cubic diamond (C), (Ge(C) + C(i)) complex, minimum-energy configuration at every charge state by DD-r2SCAN (remark: the spin is unsure) => transition level above valence band (+1/0) 0.93 eV, pressure coefficient of the transition level's height above the valence band (+1/0) 1 meV/GPa, pressure coefficient of the transition level's depth below the conduction band (+1/0) 5 meV/GPa
SiHI2 adsorbed on Si-terminated Mo3Si(110) precovered with 14.8 F per nm², periodic surface cell of 1.35 square nanometres by optB88-vdW//rev-vdW-DF2 (remark: the same calculation in rev-vdW-DF2 missed its lab check on clean surfaces; the surface itself rearranges; the layer rearranges into a higher form than its reference, and a lower one may exist; an adsorbed state may be short-lived; the layer has a lower arrangement that the search missed; may include a further rebuilding of the surface) => change in adsorption energy from the clean surface (positive if weaker) 1.64 eV
reaction Cu(hfac)2* + H* → Cu(hfac)* + Hhfac* on Al-terminated θ-CuAl2(001) precovered with 10.9 H per nm², 1.83 nm² cell, Hhfac: hexafluoroacetylacetone (enol), hfac: hexafluoroacetylacetonate by harmonic transition-state theory on rev-vdW-DF2 (remark: this method missed its lab check on clean surfaces' barriers; the surface itself rearranges; the layer rearranges into a higher form than its reference, and a lower one may exist; it may split as it lands; only an estimate, as no saddle converged; may be too fast, as any rise to the separated fragments isn't counted) => log10 of the forward rate constant in s⁻¹ (200 °C, per site at unit coverages) 3.8, log10 of the forward rate constant in s⁻¹ (300 °C, per site at unit coverages) 5.4, log10 of the forward rate constant in s⁻¹ (400 °C, per site at unit coverages) 6.5
amorphous In-Ga-Zn-O (In:Ga:Zn = 2:1:3), O atom (bonded to 2 In and 2 Zn; 3.63 Å from the defect) at interstitial H (charge +1; as a hydroxyl; nearest metals Zn at 2.5 Å, Zn at 2.5 Å, Zn at 2.6 Å, In at 2.7 Å and In at 3.2 Å) by HSE06 on r2SCAN geometries (remark: such values missed their lab check; a learned potential made the glass; includes a lasting rearrangement of the glass) => quadrupole coupling C_Q of ¹⁷O -3.31 MHz
isolated Mn(ads) on biaxially strained Ti(0001) (ε = −3%, compressive) by PBEsol (remark: not checked against measurements; the search for paths was incomplete; the adatom is metastable, as it's lower once it enters or rearranges the surface; probably depends on the cell's size; functionals disagree on its spin; the clean slab's structure differs between functionals) => hopping diffusion barrier in the easiest direction 0.164 eV
c-Ge (Fd-3m) at a substitutional V doping level of 6.8×10²⁰ cm⁻³ (atomic fraction 1.56%), periodically repeated neutral dopants, lattice constants fixed at the undoped r2SCAN values, no SOC, L-point conduction band edge by r2SCAN (remark: not checked against measurements) => magnetic moment per dopant 2.35 μB, magnetic moment on V 2.06 μB, magnetic moment on V's neighbors -0.14 μB
GeH4/In0.5Ga0.5As(110), clean surface, undissociated, 0.69 molecules/nm² by r2SCAN+rVV10 (remark: the alloy is an ordered stand-in) => net Bader charge on the adsorbate 0.01 e, vacuum level shift on adsorption -0.24 eV
pre-reaction complex for the gas-phase abstraction reaction HfF4 + GeH3 → HfF3 + GeH3F, S = 1/2 by r2SCAN-D4//ωB97X-D3(BJ) (remark: not checked against measurements; strong spin-orbit coupling is left out) => enthalpy at 298 K relative to the separated reactants -16.2 kJ/mol